{"formula": "MoNb5C3N3", "sg": "P3m1, no. 156", "case": "neutral nitrogen vacancy (site 3 of 3), 48-atom cell, chemical potentials of the pure elements", "xc": "DFT-PBEsol", "ΔE_f [eV]": 2.49}